Computed values

We ran DFT (PBEsol) on interstitial phosphorus in zinc-blende GaAs (in the q = -1 charge state) (remark: from a small supercell, whose images affect the defect strongly) and found that its distance from P to Ga (the nearest Ga) is 2.28 Å, its stretching force constant between P and Ga (the nearest Ga) is 9.1 eV/Å², its distance from P to As (the nearest As) is 2.30 Å, its stretching force constant between P and As (the nearest As) is 8.9 eV/Å², its distance from P to Ga (the 2nd nearest Ga) is 2.33 Å and its stretching force constant between P and Ga (the 2nd nearest Ga) is 7.7 eV/Å².
We ran rev-vdW-DF2 on the band of the bend of OH bonded to Si (mixed with the Si-O stretch of OH bonded to Si; motion of the slab's own bonds; one mode per cell) at the reacting site before the step O-SiMe3* + SiH(NMe2)3 → O-SiH(NMe2)2* + SiMe3(NMe2) (earlier: SiMe3(NMe2) binds at O-H and loses NMe2 as HNMe2) on α-cristobalite SiO2(101) with 4.9 single silanols per nm² (1.6 nm² cell) (remark: not checked against measurements) and found that its infrared intensity (per cell, field normal to the surface) is 4.7 km/mol.
We ran hybrid DFT (HSE06) on B on Ga's site next to Fe on Ga's site in wurtzite GaN [P63mc] (net spin 4 μB at charge +1 and 5 μB at charge 0) (remark: may be a broken-symmetry spin state; such energies were too low in their lab check) and found that its vertical emission energy if radiative (electron capture at charge +1) is 1.83 eV and its vertical photoionization energy (hole release from charge +1) is 1.38 eV.
When a freestanding 0.79-nm-thick (0001)-oriented thin film of Co [P63/mmc] (slab of 4 atomic layers, ordered Cl adlayer (9.6 atoms/nm²) on the top surface) is calculated with RPBE on rescaled PBEsol geometries (remark: this method missed its lab check on elements' work functions), the work function (mean of the top and bottom faces) is 4.68 eV.
When the reactant complex of the gas-phase protolysis AlF3 + CH3CH2OH → Al(CH3CH2O)F2 + HF (singlet) is calculated with ωB97X-D3(BJ), the entropy at 298 K and 1 bar relative to the separated reactants is -150.3 J/(mol K) and the total Hirshfeld charge on the first reactant's atoms is -0.37 e.
When the band of the rock of CH3 bonded to N (the 2nd highest in wavenumber of 4 such; one mode per cell) at the reacting site after the step SiMe3(NMe2) → SiMe3* + NMe2* on bare Cu(110) (1.1 nm² cell) is calculated with DFT (PBEsol) (remark: such values missed their lab check in r2SCAN+rVV10; the product may have lower forms), the harmonic wavenumber is 1089 cm-1.
When an O atom (bonded to 3 In and 1 Zn; 3.01 Å from the defect) at an O vacancy (charge +2; the missing O was bonded to 2 In and 2 Zn; nearest metals Zn at 2.2 Å, In at 2.3 Å, In at 2.5 Å, Zn at 2.5 Å and In at 3.4 Å) in amorphous InGaZnO_x (In/Ga/Zn molar ratio 10/1/1) is calculated with LAK on r2SCAN geometries (remark: such values missed their lab check; a learned potential made the glass), the quadrupole coupling C_Q of ¹⁷O is 2.49 MHz.
We ran RPBE on Ta substituting for Si at the Σ5 (310)[001] symmetric tilt grain boundary in fluorite CoSi2 (one solute per 0.89 nm² of boundary area) (remark: not checked against measurements; the fracture surfaces are metastable; the host has moments that may be an artifact) and found that its Rice-Wang change in the work of separation per solute atom (negative if embrittling) (solute left where the cleavage finds it) is 0.87 eV.
When the reaction Rh(EtCp)(chd)* → Rh(cyclo[CH2CHCHCHCHCH])(EtCp)* + H* on Rh(211) precovered with 11.2 H per nm² (1.78 nm² cell, chd: 1,3-cyclohexadiene) is calculated with optB88-vdW//rev-vdW-DF2 (remark: the same calculation in rev-vdW-DF2 missed its lab check on clean surfaces' barriers; the barrier may be far too high, as the path may not begin at the reactant's lowest pose; only an estimate, as no saddle converged; it binds differently on the clean surface; further bonds break past the saddle), the energy of the transition state less that on the clean surface, both relative to the gas is 1.21 eV.
We ran DFT (r2SCAN) on an O atom (bonded to 3 Ga; 3.14 Å from the defect) at interstitial H (charge +1; as a hydroxyl; nearest metals Ga at 2.3 Å, Ga at 2.8 Å, Ga at 2.9 Å, Zn at 2.9 Å and Ga at 3.1 Å) in amorphous GaZnO_x (Ga/Zn = 5/1) (remark: such values missed their lab check; a learned potential made the glass) and found that its quadrupole coupling C_Q of ¹⁷O is 5.24 MHz and its field-gradient asymmetry η is 0.26.
When a Zn atom (bonded to 5 O; 3.40 Å from the defect) at interstitial H (charge -1; as a hydroxyl; nearest metals Zn at 2.5 Å, Zn at 2.6 Å, Zn at 2.7 Å, Zn at 2.8 Å and Zn at 2.9 Å) in amorphous Ga-Zn oxide (Ga:Zn = 1:5) is calculated with DFT (r2SCAN) (remark: not checked against measurements; a learned potential made the glass; metals trap two of the electrons, and in HSE06 such forms are almost never as stable as charge +1; includes a lasting rearrangement of the glass; without the cell's charged background, about 0.2 eV higher per unit of positive charge; with the core hole its sign may differ), the initial-state Zn 1s binding-energy shift (relative to its element's mean in the defect-free film) is 0.12 eV and the initial-state Zn 1s binding-energy shift (relative to the same atom without the defect) is 0.07 eV.
When an individual Zn adatom at the Al(111) B-step with triangular microfacets is calculated with DFT (PBEsol), the energy at the step's foot relative to the terrace is -0.676 eV.
When a Si atom (in H3NSi3; bonded to H, N and Si, and to 3 Ta of the surface; one of 2 alike) of reacted trisilylamine (split into H3NSi3 (on Ta) and 6 × H (on Ta)) on adsorbate-free Ta(110) (areal coverage of 0.81 per square nanometer) is calculated with RPBE ΔSCF on r2SCAN+rVV10 geometries (remark: not checked against measurements; other products may be lower), the core-level Si 2p3/2 binding-energy shift (relative to Si bonded to 3 H and N in gaseous SiH3(NSi2H6), after adding the adsorbate-free surface's work function) is -2.67 eV.
We ran DD-PBE0 on HSE06 geometries on cadmium on a lattice site in C [Fd-3m] (charge +1, spin 3/2, about Td symmetry, nucleus: C with 4 C at 1.52 to 1.55 Å, 2.27 Å from the atom with the most spin, mean of 12 alike) and found that its isotropic ¹³C hyperfine coupling a is 9.89 MHz, its axial ¹³C hyperfine coupling b (A∥ = a + 2b) is 1.80 MHz and its net spin on the atom (in its Voronoi cell) is 0.039 electrons.
We ran DFT (PBEsol) on Br migration by the interstitial mechanism in zinc-blende AlAs [F-43m] (path: the lowest for long-range travel, charge +1) (remark: not checked against measurements) and found that its lowest principal value of the saddle's elastic dipole less the ground state's orientation average (positive if it expands the crystal) is -0.3 eV, its middle principal value of the saddle's elastic dipole less the ground state's orientation average (positive if it expands the crystal) is 0.4 eV and its highest principal value of the saddle's elastic dipole less the ground state's orientation average (positive if it expands the crystal) is 6.4 eV.
We ran rev-vdW-DF2 on gaseous GaC8H20NO in the saturated vapor over solid Ga2(C6H14NO)2(Me)4 (C6H14NO has SMILES CC(C)N([O-])C(C)C) (P-1 molecular crystal, 1 f.u. per primitive unit cell, hypothetical packing using the Al analogue as template) (remark: this method missed its lab check on differences between like compounds; melting and decomposition are ignored; this method overstates metal-organics' vapor pressures, on average over tenfold; this functional's sublimation energies depend on the pseudopotentials) and found that its mole fraction (at the temperature where the vapor pressure is 1 Torr) is 0.58.
When Al(CH3CH(CH2)CH3)F* → AlF* + CH3CH(CH2)CH3* on the Al/Ru-terminated RuAl(110) surface is calculated with optB88-vdW//rev-vdW-DF2 (remark: the same calculation in rev-vdW-DF2 missed its lab check), the activation barrier from the adsorbed reactant is 0.05 eV.
When the reaction SiBr3CH3* → SiBr2CH3* + Br* on Si-terminated ZrSi2(021) (axes c < a < b) is calculated with RPBE//rev-vdW-DF2 (remark: the saddle is mainly another motion than the bond's breaking), the energy of the transition state relative to the gas-phase reactant is 0.85 eV.
We ran r2SCAN on HSE06 geometries on the tellurium-oxygen pair (Te(Si)–O(i)) in diamond cubic Si [Fd-3m] (charge +1, spin 1/2, about Cs symmetry, nucleus: Te with 4 Si at 2.58 to 2.68 Å, part of the defect, 2.68 Å from the atom with the most spin) (remark: probably depends on the cell's size; the isotropic part lacks core polarization; in a test radical the isotropic part was over 25% off the all-electron value) and found that its isotropic ¹²⁵Te hyperfine coupling a is -2973 MHz and its axial ¹²⁵Te hyperfine coupling b (A∥ = a + 2b) is 21.3 MHz.
When the third transition state in the aqueous cleavage of the Si-N bond of Si(NH2)2(OH)-N(SiH3)2 (a cluster model of silicon nitride) by H2PO4⁻ (3 further explicit waters, etchant at 1 mol/L, associative path; at this point: H transfer) is calculated with B3LYP-D4/C-PCM, the Si-N distance (bond to the leaving group) is 1.955 Å and the magnitude of the imaginary frequency is 1041 cm-1.
We ran TASK on r2SCAN geometries on ZnSe:I (F-43m, N_I = 6.9×10²⁰ cm⁻³, 3.12% of Se sites) (neutral dopants in a periodic supercell, undoped r2SCAN lattice parameters, without SOC) (remark: not checked against measurements; the sampled k-points may miss some valleys) and found that its Fermi level above the conduction band edge is 1.028 eV.
We ran one-shot HSE06 on r2SCAN+rVV10 orbitals and geometries on a free-standing (01-12) film of 8 cation layers cut from α (corundum, R-3c) Al2O3 (indexed on a 4.8 × 4.8 × 13.0 Å cell, with 1 × (3 O replaced by 2 N) on each face per 24 Å² cell) (remark: not checked against measurements) and found that its surface energy (mean of both faces, relative to the crystal and free NH3 and H2O at 0 K) is 5.81 J/m², its energy relative to the bulk α (corundum, R-3c) phase and free NH3 and H2O at 0 K is 1101.6 meV per cation, its energy change from the bare film (per 3 O replaced by 2 N, taking up NH3 and giving off H2O, negative if favorable) is 6.079 eV and its change in ionisation energy from the bare film (from the bulk band edge, mean of both faces) is 0.17 eV.
We ran r2SCAN+rVV10 on the band of the antisymmetric Mo-O stretch of O bonded to In and Mo (one mode per cell) at the reacting site after the step MoO2Cl2 → MoO2Cl* + Cl* on bare InAs(110) (1.6 nm² cell) (remark: the product may have lower forms) and found that its harmonic wavenumber is 870 cm-1.
We ran TASK on Zr on Al's site near the interface of amorphous ZrO2 on amorphous Al2O3 (1.0 Å into the amorphous Al2O3 from interface 1, at a site bonded to 5 O) (remark: one site in one model; shallow levels aren't counted) and found that its stable charge with the Fermi level at the VBM of amorphous ZrO2 is 1 e and its stable charge with the Fermi level at the CBM of amorphous ZrO2 is -1 e.
When the 18 non-hydroxyl O atoms (those within 4 Å of the defect) at an O vacancy holding two H (charge +2; as one H on metal and a hydroxyl; the missing O was bonded to 2 In and 1 Zn; nearest metals Zn at 1.9 Å, In at 2.3 Å, In at 2.5 Å, Zn at 2.7 Å and In at 3.4 Å) in amorphous InZnO_x (In/Zn = 5/1) is calculated with DFT (r2SCAN) (remark: not checked against measurements; a learned potential made the glass; without the cell's charged background, about 0.2 eV higher per unit of positive charge), the mean initial-state O 1s binding-energy shift (relative to the same atoms without the defect) is 0.07 eV.
When an O atom (bonded to 2 In and 1 Zn; to 2 In and 2 Zn without the defect; 1.66 Å from the defect) at an O vacancy (charge +2; the missing O was bonded to 3 In and 1 Zn; nearest metals In at 2.2 Å, Zn at 2.4 Å, In at 2.4 Å, In at 2.5 Å and Zn at 2.8 Å) in amorphous InGaZnO_x (In/Ga/Zn molar ratio 2/1/3) is calculated with LAK on r2SCAN geometries (remark: such values missed their lab check; a learned potential made the glass), the quadrupole coupling C_Q of ¹⁷O is 4.93 MHz.
When polar orthorhombic (Pca21) Hf0.5Zr0.5O2 with Y on 3.12% of the cation sites and P on 3.12% of the cation sites (stress-free, one quasi-random Hf15Zr15YPO64 cell, uniform polarization reversal with oxygen crossing the cation planes, through Pbcm) is calculated with DFT (r2SCAN) (remark: the same calculation in r2SCAN+rVV10 missed its lab check; real films switch at far lower fields), the intrinsic coercive field from the path's steepest slope (forward) is 35.2 MV/cm and the intrinsic coercive field from the path's steepest slope (backward) is 38.1 MV/cm.
We ran DFT (r2SCAN) on an O vacancy with one H 2.2 Å away (charge 0; as H on metal; the missing O was bonded to 3 Ga; the metals nearest to the vacant site are Ga at 1.6 Å, Ga at 1.7 Å, Ga at 2.4 Å, Ga at 3.7 Å and Ga at 3.7 Å) in amorphous InGaZnO_x (In/Ga/Zn molar ratio 1/4/1) (remark: not checked against measurements; a learned potential made the glass; this form is never the stable one in HSE06) and found that its standard deviation of the whole ESR pattern from In, Ga and H hyperfine splittings is 66.0 mT, its standard deviation of the whole ESR pattern from In, Ga and H hyperfine splittings (without the nucleus that adds most) is 13.5 mT and its participation ratio of the spin (as a share of a cell of about 170 atoms) is 0.030.
We ran RPBE ΔSCF on r2SCAN+rVV10 geometries on a Cl atom (in Cl2Ti; bonded to Ti; accepting an H bond from N; one of 2 alike) of the adsorbed product of the step N-TiCl3* + H → N-TiCl2* + HCl (earlier: TiCl4 binds at N-H and loses Cl as HCl) on TiN(111), with a full layer of NH in the places of the next N (coverage 1.08 per nm²) (remark: not checked against measurements; an idealized termination; the product may have lower forms) and found that its core-level Cl 2p3/2 binding-energy shift (relative to Cl bonded to Ti in gaseous TiCl4, after adding the adsorbate-free surface's work function) is -5.21 eV.
We ran DFT (r2SCAN) on the carbon-oxygen pair (C(Si)–O(C)) in zinc-blende SiC (3C polytype, charge +1, C3v symmetry, local vibrational mode: the highest of 2, mostly of atoms other than the defect's C and O, in a phonon gap) (remark: its lab check passed, but had no case like this) and found that its harmonic wavenumber is 717 cm-1 and its harmonic wavenumber (¹³C in place of ¹²C at the defect's C) is 716 cm-1.
When the zirconium-vacancy pair (Zr(In)–V(In)) in cubic InP [F-43m] (at the energy minimum of the migration path) is calculated with DFT (PBEsol) (remark: the same calculation in r2SCAN missed its lab check), the relaxation volume (charge -2, Fermi level at the valence band top) is -24.5 Å³ and the relaxation volume (charge -2, Fermi level at the conduction band bottom) is -50.2 Å³.
We ran r2SCAN molecular dynamics on the recoil ejection of Mo from the surface of surface obtained by adding 1.2 H atoms per nm² to bare Mo(110) (outward kick perpendicular to the surface on the Mo atom (10 Mo-Mo plus 1 Mo-H surface bonds, 1.11 Å below the top atom), 0.84 nm² supercell at 0 K, one trajectory after 7.981 eV recoil) and found that its greatest force pulling the Mo back is 2.82 eV/Å, its rise of the Mo at the greatest force is 0.71 Å, its angle of its flight from the normal (as the Mo comes clear) is 7 degrees, its kinetic energy of its lateral motion (as the Mo comes clear) is 0.01 eV, its kinetic energy of the slab (as the Mo comes clear) is 0.20 eV and its largest displacement in the slab (as the Mo comes clear) is 0.54 Å.